With r2SCAN+rVV10, we obtain for a 2-atom Mn cluster on TiN(111) terminated by a complete F layer at the positions of the next N layer (energetically preferred flat adsorption geometry) (remark: an idealized termination) a shortest Mn-Mn distance in the cluster of 2.86 angstrom, a distance to the nearest surface F atom of 2.17 angstrom, a sum of the Bader charges of the cluster atoms of 0.97 e, a μ_spin(cluster), Hirshfeld of 10.7 Bohr magnetons and an adhesion energy relative to the free cluster frozen in its supported geometry (positive = bound) of 1.15 eV.

With r2SCAN+rVV10, we obtain for manganese cluster (n = 2) on a bare InP(110) substrate (energetically preferred flat adsorption geometry) (remark: an atom lies within the surface) a shortest Mn-Mn distance in the cluster of 2.85 angstrom, a distance to the nearest surface P atom of 2.37 angstrom, a sum of the Bader charges of the cluster atoms of 1.73 e, a μ_spin(cluster), Hirshfeld of 0.1 Bohr magnetons and an adhesion energy relative to the free cluster frozen in its supported geometry (positive = bound) of 4.72 eV.

Calculations on supported Mn_6 cluster on bare β-phase Mo2N(001) (energetically preferred flat adsorption geometry) with PBEsol yield a shortest Mn-Mn distance in the cluster of 2.45 angstrom, a distance to the nearest surface N atom of 1.89 angstrom, a sum of the Bader charges of the cluster atoms of 0.95 e, a μ_spin(cluster), Hirshfeld of 8.2 Bohr magnetons and an adhesion energy relative to the free cluster frozen in its supported geometry (positive = bound) of 15.83 eV.